Computed values

Ti2TlInSn2 in Pm by PET-OMat-S (machine-learned potential) (remark: doubtful: the cell and its end members may not have kept one structure) => alloy formation enthalpy from the Cmcm parent compounds TiInSn and TiTlSn 60.41 meV per atom